We ran r2SCAN on interstitial H near the interface of Al2O3 on 4H-SiC(0001) (2.4 Å into the amorphous Al2O3 from interface 2, the C face, (000-1), of 4H-SiC against Al2O3, bonded to 1 O at charge +1, bonded to 2 Al at charge -1) (remark: one site in one model; its depth differs with its charge; the same calculation in HSE06 missed its lab check) and found that its defect level (+1/-1) above EV of 4H-SiC is 1.32 eV.
We ran harmonic transition-state theory on RPBE//rev-vdW-DF2 on the reaction Si3H8* → SiH3SiH2* + SiH3* on Co/Si-terminated CoSi(100) precovered with 0.6 iPr-dad per nm² (1.56 nm² cell, iPr-dad: 1,4-diisopropyl-1,4-diazabutadiene) (remark: an adsorbate has partly split; an adsorbed state may be short-lived; it may split as it lands) and found that its log10 k_fwd (s⁻¹) at 200 °C is 7.9, its log10 k_fwd (s⁻¹) at 300 °C is 8.8 and its log10 k_fwd (s⁻¹) at 400 °C is 9.3.
We ran r2SCAN on the tellurium-vacancy pair (TeAs–VGa) in zinc blende GaAs (charge -2) (remark: such values missed their lab check; one k-point can split like atoms by about 0.3 eV) and found that its As 3d ΔBE (initial state, defective minus perfect crystal, 3-atom average at 2.8 Å from the defect center) is -1.12 eV.
We ran r²SCAN+rVV10 on the reaction O-As(NMe2)2* + H2O → O-As(NMe2)(OH)* + HNMe2 (co-reactant's ligand exchange; following O-H* + As(NMe2)3 → O-As(NMe2)2* + HNMe2; the grafted As is bonded to one O of the surface) on α-cristobalite SiO2(101) with a single-silanol density of 4.9 nm⁻² (1.63 nm² cell) (remark: charges from the smooth valence density) and found that its QTAIM charge on the reacting As atom at the transition state is 1.60 e and its QTAIM charge on the reacting N atom at the transition state is -1.20 e.
We ran G0W0@ωB97X-D3(BJ)//ωB97X-D3(BJ) on gaseous CF3CH2CHF2 (name: 1,1,1,3,3-pentafluoropropane) (remark: not checked against measurements) and found that its electron binding energy of occupied level 12, numbered downward from the highest with degenerate levels taken together is 20.1 eV, its electron binding energy of occupied level 13, numbered downward from the highest with degenerate levels taken together is 20.7 eV, its electron binding energy of occupied level 14, numbered downward from the highest with degenerate levels taken together is 22.6 eV, its electron binding energy of occupied level 15, numbered downward from the highest with degenerate levels taken together is 24.0 eV, its electron binding energy of occupied level 16, numbered downward from the highest with degenerate levels taken together is 26.9 eV and its electron binding energy of occupied level 17, numbered downward from the highest with degenerate levels taken together is 38.4 eV.
When gaseous AlCl2(NCO) (name: dichloro(isocyanato)aluminium) is calculated with G0W0@ωB97X-D3(BJ)//ωB97X-D3(BJ) (remark: not checked against measurements), the electron binding energy of occupied level 2, numbered downward from the highest with degenerate levels taken together is 12.5 eV, the electron binding energy of occupied level 3, numbered downward from the highest with degenerate levels taken together is 12.6 eV, the electron binding energy of occupied level 4, numbered downward from the highest with degenerate levels taken together is 13.1 eV, the electron binding energy of occupied level 5, numbered downward from the highest with degenerate levels taken together is 14.1 eV, the electron binding energy of occupied level 6, numbered downward from the highest with degenerate levels taken together is 15.1 eV and the electron binding energy of occupied level 7, numbered downward from the highest with degenerate levels taken together is 16.3 eV.
We ran rev-vdW-DF2 on an ordered monolayer of the carboxylic acid C13H26O2 (R-COOH → RCOO* + ½ H2, R = dodecyl) on bare Ir(111) (5.24 molecules per nm², 1 per cell) (remark: this kind of calculation missed its lab check; such changes were mostly too negative) and found that its Φ_coated − Φ_uncoated is -2.38 eV.
We ran r²SCAN+rVV10 on the reaction In(CH3)2* → InCH3* + CH3* (decomposition of an adsorbed fragment; the group's CH3 moves to a surface In atom that is bonded to its site, and its In atom bonds to a surface In atom that is bonded to its site) at two bonded surface atoms (In-CH3 and P-In(CH3)2) on otherwise clean (110)-oriented InP surface (1.47 nm² cell) (remark: the surface rearranged as it relaxed) and found that its transition-state interatomic distance of the C–In bond made in the reaction is 2.43 Å, its transition-state interatomic distance of the In–In bond made in the reaction is 2.85 Å, its transition-state interatomic distance of the In–C bond broken in the reaction is 2.46 Å and its lower bound on the imaginary frequency of the transition state is 99 cm⁻¹.
When O interstitial near the amorphous HfO2/amorphous InGaZnO4 interface (0.7 Å into the amorphous InGaZnO4 from interface 2, bonded to 1 Hf + 1 In + 1 O at charge +1, bonded to 2 Hf + 1 In at charge -2) is calculated with TASK (remark: one site in one model; a metastable level in HSE06; the defect moves or rebonds away from this site; the same calculation in HSE06 missed its lab check), the ε(-1/-2) − E_VBM, a-InGaZnO4 is 1.46 eV.
We ran r2SCAN on an O atom (of a hydroxyl; neighbours Ga at 2.04 Å (which has 5 O), Zn at 2.17 Å (6 O), In at 2.36 Å (5 O); H at 0.972 Å; 0.97 Å from the defect) at interstitial H (charge +1; as a hydroxyl; nearest metals Ga at 2.5 Å, In at 2.5 Å, Ga at 2.8 Å, Zn at 2.9 Å and In at 2.9 Å) in amorphous phase of In-Ga-Zn-O with 2:1:3 cation stoichiometry (remark: not checked against measurements; a learned potential made the glass; without the cell's charged background, about 0.2 eV higher per unit of positive charge; with the core hole its sign may differ) and found that its initial-state O 1s core-level shift (CLS) from the mean O binding energy in the defect-free film is 0.95 eV and its ΔEB(O 1s, initial state) with respect to the same site in the defect-free cell is 1.25 eV.
When rupture of the silicon–oxygen bond of the low-k organosilicate model compound Si(CH3)(OH)2-OSiH3 by the OH⁻ anion in an aqueous medium (2 further explicit waters, etchant at 1 mol/L, associative path) is calculated with B3LYP-D4/C-PCM (remark: this method missed its lab check), the free energy difference at 25 °C between the two points that fix the ωB97M-V barrier (upper minus lower) is 68.7 kJ mol⁻¹.
When Zr diffusion in fcc Rh (bulk) is calculated with PBEsol (remark: the same calculation in r2SCAN missed its lab check), the activation energy for migration of the Zr–vacancy pair on Rh sites is 1.94 eV.
When a C atom (in C12H33HfN4, which has no bond to the surface; bonded to 2 H, N and C; C-N 1.50 Å, C-C 1.51 Å; one of 3 alike) of reacted Hf(NEtMe)4 (turned into C12H33HfN4 (with H from the slab, with no bond to the surface)) on 1 ML H(fcc)/Ru(0001) (coverage 0.63 per nm²) is calculated with RPBE ΔSCF on r²SCAN+rVV10 geometries (remark: not checked against measurements; other products may be lower; the hole is probably overscreened in this small cell), the core-level C 1s binding-energy shift (relative to C bonded to 2 H, N and C in gaseous Hf(NEtMe)4, after adding the adsorbate-free surface's work function) is 0.78 eV.
When the tungsten-oxygen pair (W_Hf–O_i) in HfZrO4 (Pc) (polar orthorhombic phase, Hf and Zr in alternate (001) planes, charge -2, spin 1, about C1 symmetry, nucleus: O with 1 W at 2.01 Å, 1 Zr at 2.11 Å and 1 Hf at 2.15 Å, 2.01 Å from the atom with the most spin) is calculated with PBEsol on HSE06 geometries, the isotropic ¹⁷O hyperfine constant A_iso is 2.34 MHz, the uniaxial hyperfine constant b of the oxygen-17 nucleus (A∥ = a + 2b) is -2.20 MHz, the eQV_zz/h at the ¹⁷O nucleus is 2.71 MHz and the Voronoi spin population of the atom is 0.073 electrons.
When the acid dissociation [Y(C4H5O6)(H2O)6]²⁺ ⇌ [Y(C4H4O6)(H2O)5]⁺ + H2O + H⁺ in water (ligand, in any protonation state: L-tartrate) is calculated with PBE0-D3(BJ)/SMD//B3LYP-D4 with no outer waters and a literature proton hydration energy (remark: the same calculation in ωB97M-V/SMD missed its lab check; the method's mean absolute error on like measurements is 4.1 log units), the −log₁₀ Ka (T = 25 °C) is 1.5.
We ran r²SCAN+rVV10 on wurtzite GaN alloyed with Ca and Hf at 16.7% and 16.7% of the cation sites, respectively ((0001) film at -2% biaxial strain, one quasi-random Ga32Ca8Hf8N48 cell, lowest unconstrained path found for polarization reversal in 48 formula units) and found that its V/N_cation at the transition state is 25.44 Å^3, its axial ratio c/a at the transition state is 1.664 and its calculated VBM–CBM gap (at the transition state) is 1.8 eV.
When the elementary step HI* → H* + I* on the (111) surface of Al3Sc terminated by both Al and Sc, pre-covered with 6.0 I per nm² (1.16 nm² cell) is calculated with optB88-vdW//rev-vdW-DF2 (remark: not checked against measurements), the reaction energy at infinite separation of the adsorbed species is -1.13 eV.
We ran RPBE//rev-vdW-DF2 on MoO2(acac)2 adsorbed on Mo(321) precovered with 9.0 NH per nm² (1.67 nm² cell, acac: acetylacetonate) (remark: the same calculation in rev-vdW-DF2 missed its lab check on clean surfaces; the layer rearranges into a higher form than its reference, and a lower one may exist; an adsorbed state may be short-lived; the search may have missed a lower arrangement of the layer; it binds differently on the clean surface) and found that its ΔE_ads relative to the clean surface (positive = weaker adsorption) is 2.84 eV.
We ran r²SCAN ΔSCF on r²SCAN+rVV10 geometries on an N atom (in C6H6N; bonded to H and C, and to 2 La of the surface) of the adsorbed product of the step OH* + aniline → NHPh* + H2O on hexagonal La2O3(0001) hydroxylated to 10.0 OH groups/nm² (coverage 0.83 per nm²) (remark: not checked against measurements; one of several forms of this termination; the surface is metastable, as it has a lower form; the product may have lower forms) and found that its initial-state part of the N 1s shift (relative to N bonded to 2 H and C in gaseous aniline) is -2.31 eV.
We ran DD-PBE0 on O_i in a-In-Ga-Zn-O (In:Ga:Zn = 3:1:1) (at a site where it rests at charge 0 as a peroxide ion, with O bonded to Zn at 1.97 Å, Ga at 2.04 Å, and O bonded to In at 2.09 Å, In at 2.19 Å) (remark: a learned potential made the glass; not checked against measurements, and a related check on crystals missed; a single hole may be bound too weakly; one site in one model; includes a lasting rearrangement of the glass) and found that its trap depth Ec − Et (0/-) is 0.02 eV.
We ran r²SCAN on HSE06 geometries on S on C's site next to a vacancy of Si in 4H-SiC (P63mc) (4H polytype, charge 0, spin 1, on the hexagonal site of C and the hexagonal site of Si, about Cs symmetry, nucleus: Si with 4 C at 1.83 to 1.90 Å, 1.83 Å from the atom with the most spin, mean of 2 alike) (remark: the isotropic part lacks core polarization) and found that its ²⁹Si isotropic hf coupling (Axx + Ayy + Azz)/3 is 12.9 MHz and its b(²⁹Si) (A∥ = a + 2b) is -0.14 MHz.
We ran PBE0-D3(BJ) on r²SCAN+rVV10 geometries on the reaction Ga-O + HCl → Ga-Cl + H-O of one molecule with one Ga-O bond in vitreous InGaZnO4 (mean over 3 typical bonds) (remark: the same calculation in r2SCAN+rVV10 missed its lab check on reaction energies; a learned potential made the glass; the search is unsure in glasses with a metal; many such bonds gave no path; at some sites the attacked bond doesn't fully break; at some sites it includes a lasting rearrangement of the glass) and found that its energy of the product minus that of the free molecule plus the empty glass is 1.19 eV.
When a recoiling S atom in WS2 (2H polytype, bonded to 3 W, 150-atom cell at 0 K, at r2SCAN+rVV10's lattice, kicked along [-1 0.04 0.96 0.42], 4° from pointing at a bonded neighbour, on a line that passes 0.2 Å from the W atom 2.4 Å ahead, one trajectory after a recoil of 17.2 eV) is calculated with r2SCAN (remark: not checked against measurements), the max. PE over trajectory frames (perfect lattice taken as zero) is 15.04 eV.
When an In atom (neighbours O at 2.12, 2.13, 2.15, 2.29, 2.29 and 2.31 Å; nearest metal Ga at 2.96 Å) in amorphous In-Ga oxide (In:Ga = 1:1) (defect-free, quenched sample 8) is calculated with r2SCAN (remark: not checked against measurements; a learned potential made the glass), the initial-state In 1s core-level shift (CLS) from the mean In binding energy in the defect-free film is 0.13 eV.
When a free-standing 0.81 nm diameter [010] nanowire of Ni2Si (Pnma) (18 atoms per repeat, as Ni12Si6) is calculated with RPBE on rescaled r²SCAN geometries (remark: this method missed its lab check on elements' work functions; partly reconstructed from the ideal cut), the WF is 4.42 eV.
When an In atom (bonded to 6 O; 3.31 Å from the defect) at an O vacancy (charge +2; the missing O was bonded to 3 In; nearest metals In at 2.1 Å, In at 2.3 Å, In at 2.4 Å, In at 3.0 Å and In at 3.2 Å) in amorphous In-Ga-Zn oxide (In:Ga:Zn = 5:1:6) is calculated with LAK on r²SCAN geometries (remark: such values missed their lab check, which had only other elements; a learned potential made the glass), the quadrupole coupling constant C_Q of ¹¹⁵In is 170 MHz.
When a free-standing 1.09 nm thick (110) film of Ru2Al3 (I4/mmm) (5 atomic layers) is calculated with r2SCAN, the g(EF), electronic density of states per atom at the Fermi level is 0.407 states/(eV atom).
When technetium substituting for tin (TcSn) in rutile SnO2 (charge +1, spin 1, about C2h symmetry, nucleus: O with 3 Sn at 2.05 to 2.08 Å, 3.79 Å from the atom with the most spin, mean of 4 alike) is calculated with HSE06, the atomic p spin population ρp (PAW sphere) is 0.007 electrons.
We ran r²SCAN ΔSCF on r²SCAN+rVV10 geometries on a surface In atom (bonded to 5 O, and to O of the adsorbate; 1.1 Å below the adsorbate-free surface's top heavy atom) beside intact adsorbed MoO2Cl2 on adsorbate-free In2O3(111) in the bixbyite structure (coverage 0.56 per nm²) (remark: its lab check passed, but had no case like this; its calibration, in a metal, may not carry over; at best metastable, as a reacted form is lower) and found that its In 3d5/2 BE (vs. E_vac of the adsorbate-free surface, one-point calibration to experiment) is 449.90 eV.
We ran r2SCAN on potassium diffusion by exchange with a vacancy in HfB2 (P6/mmm) (on Hf's site, paired with a vacancy of Hf) (remark: this method missed its lab check; may not be converged with the cell's size) and found that its Q at fixed vacancy concentration is 5.98 eV.
We ran HSE06 on the iron-scandium pair (FeGa–ScGa) in hexagonal GaN (charge +1, spin 2, about C1 symmetry, nucleus: Sc with 4 N at 2.04 to 2.13 Å, part of the defect, 3.2 Å from the atom with the most spin) (remark: transition-metal guests' couplings missed their lab check) and found that its A(⁴⁵Sc) principal value of smallest magnitude is 0.80 MHz, its middle-magnitude principal ⁴⁵Sc HFCC is 2.15 MHz, its largest-magnitude principal value of the ⁴⁵Sc hyperfine tensor is 3.64 MHz and its core-polarization contribution to the ⁴⁵Sc isotropic hyperfine coupling constant is -0.01 MHz.
When the etch step *Zn + *SH + HI(g) → *Zn-I + H2S(g) (HI turning SH into H2S) on zb-ZnS(110) with 1 ML H2S (one per top Zn), a third of the H2S dissociated to SH + H (1.22 nm² cell) is calculated with RPBE//r²SCAN+rVV10 (remark: not checked against measurements), the ΔE (separated reactants → separated products) is -0.56 eV, the overall reaction energy at the most favorable site found, separated reactants to separated products is -0.54 eV and the reaction energy with products still adsorbed, relative to the separated reactants is 0.40 eV.